Q: What does r²SCAN+U+rVV10 give for monoclinic CoW2Cl10 [Cc, #9]?
A: The calculated monolayer band gap is 0.76 eV and the calculated single-layer band gap including spin-orbit interaction is 0.64 eV.

Q: What does r²SCAN+rVV10 give for rhombohedral Ba(NH3)2Br2 [R-3m, #166]?
A: The calculated monolayer band gap is 4.72 eV and the calculated minimum direct band gap of the monolayer is 4.80 eV.

Q: What does r²SCAN+rVV10 give for orthorhombic KTl2PO4 [Pmn2_1, #31]?
A: The calculated monolayer band gap is 3.33 eV and the calculated single-layer band gap including spin-orbit interaction is 3.20 eV.

Task: estimate the r²SCAN+rVV10 result for Mg2Ga2Te5 [P-3m1].
Answer: calculated monolayer band gap 0.63 eV, calculated minimum direct band gap of the monolayer 0.63 eV and calculated single-layer band gap including spin-orbit interaction 0.39 eV

Q: What does HSE06 give for AgCd3Br8 [C2/m]?
A: The calculated monolayer band gap is 0.78 eV.

Q: What does HSE06 give for rhombohedral Lu2CCl2 [R-3m, #166]?
A: The calculated monolayer band gap is 1.72 eV.

Task: estimate the HSE06 result for orthorhombic YSeI [Pmmn, #59].
Answer: calculated monolayer band gap 3.28 eV

Q: What does HSE06 give for orthorhombic LaHP2O7·3H2O [Aea2, #41]?
A: The calculated monolayer band gap is 6.93 eV.

Task: estimate the r²SCAN+rVV10 result for Sn3Ge2Te6 [R-3m].
Answer: calculated monolayer band gap 0.00 eV

Q: What does HSE06 give for monoclinic MgPTe3 [C2/m, #12]?
A: The calculated monolayer band gap is 1.68 eV.

Q: What does HSE06 give for Mn2Ga2Se5 [P-3m1]?
A: The calculated monolayer band gap is 0.95 eV.

Task: estimate the HSE06 result for C22H22CoN4O6 [P-1].
Answer: calculated monolayer band gap 3.06 eV

Task: estimate the HSE06 result for monoclinic C9H6CoN6O2 [C2/m, #12].
Answer: calculated monolayer band gap 2.69 eV

Task: estimate the HSE06 result for triclinic Cu(AsF6)2 [P-1, #2].
Answer: calculated monolayer band gap 4.88 eV

Task: estimate the r²SCAN+rVV10 result for monoclinic AgC5O3NH4S [C2, #5].
Answer: calculated monolayer band gap 1.51 eV

Task: estimate the HSE06 result for SrB2H6 [R3m].
Answer: calculated monolayer band gap 5.96 eV

Task: estimate the HSE06 result for monoclinic ZrSe2Br2 [C2/m, #12].
Answer: calculated monolayer band gap 2.32 eV

Q: What does r²SCAN+rVV10 give for monoclinic H2TeO4 [P2_1/c, #14]?
A: The calculated monolayer band gap is 3.05 eV and the calculated single-layer band gap including spin-orbit interaction is 3.06 eV.

Task: estimate the HSE06 result for NbRhS4 [Pmn21].
Answer: calculated monolayer band gap 0.94 eV

Q: What does HSE06 give for monoclinic NbS2I2 [C2/m, #12]?
A: The calculated monolayer band gap is 2.39 eV.

Q: What does HSE06 give for trigonal Gd2GeAt2 [P-3m1, #164]?
A: The calculated monolayer band gap is 0.57 eV.

Q: What does HSE06 give for monoclinic SnF2 [C2/m, #12]?
A: The calculated monolayer band gap is 5.39 eV.

Task: estimate the HSE06 result for monoclinic AuAlTe [C2/m, #12].
Answer: calculated monolayer band gap 0.91 eV

Q: What does r²SCAN+rVV10 give for Y2Ti2O5Te2 [I4/mmm]?
A: The calculated monolayer band gap is 0.00 eV.

Task: estimate the HSE06 result for monoclinic InBrF [C2/m, #12].
Answer: calculated monolayer band gap 3.56 eV

Task: estimate the HSE06 result for rhombohedral CaGe2P2 [R-3m, #166].
Answer: calculated monolayer band gap 1.47 eV

Q: What does HSE06 give for monoclinic InSbSeS2 [P2_1/m, #11]?
A: The calculated monolayer band gap is 2.17 eV.

Q: What does r²SCAN+rVV10 give for monoclinic Ca4NS [P2/m, #10]?
A: The calculated monolayer band gap is 0.00 eV.

Q: What does HSE06 give for AgP3Se6 [C2]?
A: The calculated monolayer band gap is 2.05 eV.

Task: estimate the HSE06 result for triclinic VO(SeO3)·H2O [P-1, #2].
Answer: calculated monolayer band gap 3.81 eV

Task: estimate the HSE06 result for trigonal Ca2GeBr6 [P-31m, #162].
Answer: calculated monolayer band gap 4.61 eV

Q: What does HSE06 give for monoclinic C12H14CaN8 [P2_1/c, #14]?
A: The calculated monolayer band gap is 4.73 eV.